First-principles data

van der Waals stack of 3 InSe monolayers in AbbA-BccB-CaaC registry, site order bottom to top, uppercase = anion, symmetric double-gate doping, Tel = 300 K, fixed ions, ΔV = V_vac(top) − V_vac(bottom), each extrapolated to the midplane of the outermost atoms | rev-vdW-DF2 (remark: the same calculation in r2SCAN+rVV10 missed its lab check) | electrostatic potential step at ne = 3×10¹³ cm⁻²: -29.2 mV